Computed values

Q: What does r2SCAN+D3(BJ) give for a sheet of Ga2SeS (P2/m) (1 layer)?
A: The electron affinity (EA) is 3.62 eV.

Q: What does r2SCAN+D3(BJ) give for a two-dimensional (2D) nanosheet of AsSe$_2$ (#12) (3 ML)?
A: The electron affinity (EA) is 4.05 eV.

Task: estimate the DFT (r2SCAN) result for the Cu$_2$MgSSe$_3$Si(010) surface (#8) (d$_{slab}$ = 11.9 Å).
Answer: electron affinity (EA) 3.69 eV

Q: What does DFT (r2SCAN) give for the As$_3$BGa$_3$N(010) surface (#8) (d$_{slab}$ = 7.3 Å)?
A: The electron affinity (EA) is 3.94 eV.